Computed values

Task: estimate the LDA result for Al₂AsSb [P4/mmm] (at 4 GPa).
Answer: V/N 19 Å^3/atom

Task: estimate the PET-OMat-S (machine-learned potential) result for Pd₃Ni₃GeSi₂ [Pm] (+1.5% uniaxial strain along [100]).
Answer: strain-induced change in total energy 0.706 meV/atom and uniaxial stress (tension positive) 1.130 GPa

Q: What does PBE give for Si5Ge3 [P-43m]?
A: The calculated smallest direct gap is 0.528 eV.

Task: estimate the PBE+D3(BJ) result for MoWS₂Te₂ [P-6m2].
Answer: formation enthalpy -0.6 eV/atom

Q: What does LDA give for RbVCrO₆ [Imma] (at 6 GPa)?
A: The m_e* is 0.48 m₀.

Q: What does PET-OMat-S (machine-learned potential) give for Fe₃Ni₂ [P4/mmm] (+1.5% biaxial strain in the (100) plane)?
A: The V/N is 12 Å^3/atom.

Task: estimate the r2SCAN+D3(BJ) result for TiSn₃Se₈ [P2/m] (+0.75% biaxial strain in the (100) plane).
Answer: density of electronic states g(E) within roughly 0.4 eV on either side of the Fermi level 0.217 states/eV per atom, strain-induced change in total energy 1.103 meV/atom and mean in-plane normal stress in the tension-positive convention 0.888 GPa

Q: What does PBE give for PdCuPtSn [F-43m]?
A: The mass density is 12.56 g/cm³, the mean nearest-neighbor separation is 2.749 Å, the unit-cell parameter a is 6.348 Å and the avg. NN distance at the Pd site (8 neighbors) is 2.749 Å.

Q: What does PBE give for NbWO₅ [I4mm]?
A: The V/N is 19 Å^3/atom.

Task: estimate the PBEsol result for AlInN2 [Cm] (+1.5% biaxial strain in the (001) plane) (remark: doubtful).
Answer: static relative permittivity 11

Q: What does LDA give for Zr2SSe3 [P3m1] (remark: doubtful: the gap is so narrow that the bands may be crossed or inverted)?
A: The calculated energy gap is 0.1 eV.

Q: What does r²SCAN give for Cd₂SbCl [P3m1]?
A: The density of electronic states g(E) within roughly 0.2 eV on either side of the Fermi level is 0.182 states/eV per atom and the ⟨v_F⟩ is 4.054 10⁵ m/s.